Computed values

| formula | system | method | remark | E$_B$(Ir 4f7/2) (E$_F$ = 0, calibrated to one experimental line) [eV] | Ir 4f7/2 relative binding energy (substrate line set to zero) [eV] | initial-state component of the Ir 4f7/2 binding energy shift with respect to the substrate line [eV] | Ir 4f7/2 final-state shift vs. the substrate line [eV] |
|---|---|---|---|---|---|---|---|
| bare Ir(111) | surface Ir atom (bonded to 9 Ir, and to C of the adsorbate; level with the adsorbate-free surface's top heavy atom) beside intact adsorbed (1,3-cyclohexadiene)(methylcyclopentadienyl)iridium, coverage 0.98 per nm² | r²SCAN ΔSCF on r²SCAN+rVV10 geometries | its lab check passed, but had no case like this; partly dissociated, with a bond stretched by over 18% | 60.51 | -0.30 | -0.42 | 0.12 |